formula, symmetry, case, functional, remark, result, measured
thallium monobromide, "Fm-3m, cubic", on the lattice of TlI, DFT (PBE), -, G_VRH 4.34 GPa; Young's modulus E in the Hill approximation 10.83 GPa; elastic stiffness c11 12.38 GPa; elastic stiffness c12 4.54 GPa; elastic stiffness c44 4.65 GPa, "unstrained TlBr (Pm-3m): shear modulus 8.9 GPa, Young's modulus 23 GPa"
Ga2Tl2SSe3, "P3m1, trigonal", -, PET-OMat-S+D3(BJ) (machine-learned potential), -, G_VRH 15.01 GPa; Young's modulus E in the Hill approximation 38.21 GPa; elastic stiffness c11 64.39 GPa; elastic stiffness c12 24.55 GPa; elastic stiffness c13 12.87 GPa; elastic stiffness c33 36.79 GPa, -
Al4GaIn2As7, "Imm2, orthorhombic", -, PET-OMAD-S (machine-learned potential), -, G_VRH 31.61 GPa; Young's modulus E in the Hill approximation 81.04 GPa; VRH Poisson's ratio 0.282; Vickers hardness HV from an empirical formula 4.774 GPa; polycrystalline longitudinal sound velocity 4.779 km s⁻¹; transverse acoustic velocity vT in polycrystalline form 2.635 km s⁻¹, -
Al4CaMgO8, "F-43m, cubic", -, MACE-MPA-0 (machine-learned potential), -, G_VRH 63.24 GPa; Young's modulus E in the Hill approximation 168.5 GPa; elastic stiffness c11 212.5 GPa; elastic stiffness c12 144.8 GPa; elastic stiffness c44 95.90 GPa; VRH Poisson's ratio 0.332, -
aluminium, -, -, EAM (force field), -, G_VRH 25.66 GPa; Young's modulus E in the Hill approximation 69.09 GPa; elastic stiffness c11 104.6 GPa; elastic stiffness c12 59.95 GPa; elastic stiffness c44 28.16 GPa; VRH Poisson's ratio 0.346, "shear modulus 25 GPa, Young's modulus 70 GPa (fcc), C11 108 GPa (fcc), C12 62.2 GPa (cubic, single crystal), C44 28.2 GPa (300 K), Poisson's ratio 0.33 (>99.5% pure)"
Al2Cu5Pt, "R-3m, rhombohedral", -, EAM (force field), -, G_VRH 25.88 GPa; Young's modulus E in the Hill approximation 71.36 GPa; elastic stiffness c11 173.9 GPa; elastic stiffness c12 74.67 GPa; elastic stiffness c13 47.85 GPa; elastic stiffness c33 194.9 GPa, -
Al3P2As, "I-4m2, tetragonal", -, GFN1-xTB (tight binding), -, G_VRH 34.77 GPa; Young's modulus E in the Hill approximation 89.36 GPa; elastic stiffness c11 123.7 GPa; elastic stiffness c12 30.69 GPa; elastic stiffness c13 53.97 GPa; elastic stiffness c33 98.60 GPa, -
B2 YRh, Pm-3m, -, DFT (PBEsol), -, G_VRH 37.29 GPa; Young's modulus E in the Hill approximation 101.5 GPa; elastic stiffness c11 165.2 GPa; elastic stiffness c12 99.70 GPa; elastic stiffness c44 40.65 GPa; VRH Poisson's ratio 0.361, -
NbTa3Hf2C6, "Pm, monoclinic", -, MACE-MPA-0 (machine-learned potential), -, G_VRH 219.2 GPa; Young's modulus E in the Hill approximation 541.8 GPa; VRH Poisson's ratio 0.236; polycrystalline longitudinal sound velocity 7.063 km s⁻¹; transverse acoustic velocity vT in polycrystalline form 4.151 km s⁻¹; θD from the mean sound velocity 605.4 K, -
NbBiSe4, "Cm, monoclinic", -, PET-OMat-S (machine-learned potential), -, G_VRH 5.89 GPa; Young's modulus E in the Hill approximation 15.53 GPa; VRH Poisson's ratio 0.319; polycrystalline longitudinal sound velocity 1.937 km s⁻¹; transverse acoustic velocity vT in polycrystalline form 0.999 km s⁻¹; θD from the mean sound velocity 108.4 K, -
Cd8S2Se3Te3, "Pm, monoclinic", -, Stillinger-Weber (force field), -, G_VRH 26.81 GPa; Young's modulus E in the Hill approximation 68.14 GPa; VRH Poisson's ratio 0.271; polycrystalline longitudinal sound velocity 3.890 km s⁻¹; transverse acoustic velocity vT in polycrystalline form 2.181 km s⁻¹; θD from the mean sound velocity 234.8 K, -
Pb3CdS4, Pmmm, -, SevenNet-0 (machine-learned potential), -, G_VRH 23.22 GPa; Young's modulus E in the Hill approximation 60.99 GPa; VRH Poisson's ratio 0.313; polycrystalline longitudinal sound velocity 3.490 km s⁻¹; transverse acoustic velocity vT in polycrystalline form 1.819 km s⁻¹; θD from the mean sound velocity 205.9 K, -
HgCd5Se5Te, "P3m1, trigonal", -, PET-OMat-S (machine-learned potential), -, G_VRH 14.55 GPa; Young's modulus E in the Hill approximation 39.07 GPa; elastic stiffness c11 61.48 GPa; elastic stiffness c12 33.82 GPa; elastic stiffness c13 27.56 GPa; elastic stiffness c33 71.30 GPa, -
AlBNP, P3m1, -, DFT (PBEsol), -, G_VRH 114.7 GPa; Young's modulus E in the Hill approximation 281.4 GPa; elastic stiffness c11 369.5 GPa; elastic stiffness c12 85.33 GPa; elastic stiffness c13 60.30 GPa, -
In2AlPSb2, I-4m2, on the lattice of In2AlAsSb2, DFT (PBEsol), -, G_VRH 25.85 GPa; Young's modulus E in the Hill approximation 64.98 GPa; elastic stiffness c11 83.73 GPa; elastic stiffness c12 17.58 GPa; elastic stiffness c13 32.42 GPa; elastic stiffness c33 68.12 GPa, -
AlGaIn2Sb4, "R3m, rhombohedral", -, DFT (PBEsol), -, G_VRH 23.68 GPa; Young's modulus E in the Hill approximation 60.79 GPa; elastic stiffness c11 81.83 GPa; elastic stiffness c12 31.80 GPa; elastic stiffness c13 26.25 GPa; elastic stiffness c33 89.75 GPa, -
Cd2SeTe, P3m1, -, MACE-MPA-0 (machine-learned potential), -, G_VRH 12.62 GPa; Young's modulus E in the Hill approximation 33.90 GPa; elastic stiffness c11 54.41 GPa; elastic stiffness c12 29.99 GPa; elastic stiffness c13 23.16 GPa; elastic stiffness c33 62.48 GPa, -
Rb2IBr, "P4/mmm, tetragonal", -, SevenNet-0 (machine-learned potential), -, G_VRH 5.47 GPa; Young's modulus E in the Hill approximation 14.34 GPa; elastic stiffness c11 27.25 GPa; elastic stiffness c12 5.36 GPa; elastic stiffness c13 5.55 GPa; elastic stiffness c33 26.33 GPa, -
NbTaC2, "Pmma, orthorhombic", -, SevenNet-l3i5 (machine-learned potential), -, G_VRH 148.0 GPa; Young's modulus E in the Hill approximation 382.9 GPa; VRH Poisson's ratio 0.294; polycrystalline longitudinal sound velocity 6.819 km s⁻¹; transverse acoustic velocity vT in polycrystalline form 3.685 km s⁻¹; θD from the mean sound velocity 544.9 K, -
YHF2, "P4/mmm, tetragonal", -, SevenNet-0 (machine-learned potential), -, G_VRH 28.32 GPa; Young's modulus E in the Hill approximation 75.57 GPa; elastic stiffness c11 191.3 GPa; elastic stiffness c12 12.54 GPa; elastic stiffness c13 22.61 GPa; elastic stiffness c33 184.5 GPa, -
Ga3PAsSb, "P3m1, trigonal", on the lattice of In3PAsSb, DFT (PBEsol), doubtful, G_VRH 18.34 GPa; Young's modulus E in the Hill approximation 41.61 GPa; elastic stiffness c11 43.44 GPa; elastic stiffness c12 15.53 GPa; elastic stiffness c13 -1.23 GPa; elastic stiffness c33 57.65 GPa, -
GaAlAs2, P3m1, on the lattice of GaAlP2, DFT (PBEsol), -, G_VRH 38.24 GPa; Young's modulus E in the Hill approximation 103.3 GPa; elastic stiffness c11 171.1 GPa; elastic stiffness c12 95.06 GPa; elastic stiffness c13 74.15 GPa, -
HfSiC2, "R3m, rhombohedral", -, PET-OMat-S (machine-learned potential), -, G_VRH 54.18 GPa; Young's modulus E in the Hill approximation 146.0 GPa; elastic stiffness c11 273.4 GPa; elastic stiffness c12 86.24 GPa; elastic stiffness c13 95.58 GPa; elastic stiffness c33 343.9 GPa, -
Cd4SbB3O10, "Cm, monoclinic", -, MACE-MPA-0 (machine-learned potential), -, G_VRH 31.33 GPa; Young's modulus E in the Hill approximation 82.93 GPa; VRH Poisson's ratio 0.323; polycrystalline longitudinal sound velocity 4.668 km s⁻¹; transverse acoustic velocity vT in polycrystalline form 2.385 km s⁻¹; θD from the mean sound velocity 340.2 K, -
ZnMgTe2, "P3m1, trigonal", -, SevenNet-l3i5 (machine-learned potential), -, G_VRH 14.76 GPa; Young's modulus E in the Hill approximation 39.15 GPa; elastic stiffness c11 57.99 GPa; elastic stiffness c12 29.97 GPa; elastic stiffness c13 23.61 GPa; elastic stiffness c33 68.61 GPa, -
BiAsSTe2, "R3m, rhombohedral", -, PBE+D3(BJ), -, G_VRH 26.64 GPa; Young's modulus E in the Hill approximation 65.78 GPa; elastic stiffness c11 94.81 GPa; elastic stiffness c12 22.09 GPa; elastic stiffness c13 27.00 GPa; elastic stiffness c33 47.44 GPa, -
4H-carbon, -, -, DFT (PBEsol), -, G_VRH 530.1 GPa; Young's modulus E in the Hill approximation 1143 GPa; elastic stiffness c11 1197 GPa; elastic stiffness c12 109.5 GPa; elastic stiffness c13 42.81 GPa, "C (diamond, Fd-3m): shear modulus 535.7 GPa, Young's modulus 1141 GPa (natural diamond)"
InGa2N3, "Immm, orthorhombic", -, DFT (PBE), -, G_VRH 109.1 GPa; Young's modulus E in the Hill approximation 273.5 GPa; VRH Poisson's ratio 0.253; polycrystalline longitudinal sound velocity 6.628 km s⁻¹; transverse acoustic velocity vT in polycrystalline form 3.813 km s⁻¹, -
NbRuO4, "Cmmm, orthorhombic", -, MACE-MPA-0 (machine-learned potential), -, G_VRH 58.79 GPa; Young's modulus E in the Hill approximation 160.9 GPa; VRH Poisson's ratio 0.368; polycrystalline longitudinal sound velocity 6.785 km s⁻¹; transverse acoustic velocity vT in polycrystalline form 3.099 km s⁻¹; θD from the mean sound velocity 458.5 K, -
NiCo3Fe4, "Im-3m, cubic", -, MEAM (force field), -, G_VRH 68.54 GPa; Young's modulus E in the Hill approximation 185.5 GPa; elastic stiffness c11 236.2 GPa; elastic stiffness c12 198.3 GPa; elastic stiffness c44 149.6 GPa, -
Cd2SSe, "P3m1, trigonal", on the lattice of Hg2SSe, DFT (PBEsol), -, G_VRH 16.74 GPa; Young's modulus E in the Hill approximation 45.11 GPa; elastic stiffness c11 72.81 GPa; elastic stiffness c12 40.08 GPa; elastic stiffness c13 33.59 GPa, -
Cs2NaCoF6, Fm-3m, -, PET-OMat-S (machine-learned potential), -, G_VRH 16.20 GPa; Young's modulus E in the Hill approximation 42.26 GPa; elastic stiffness c11 48.57 GPa; elastic stiffness c12 29.69 GPa; elastic stiffness c44 23.25 GPa; VRH Poisson's ratio 0.304, -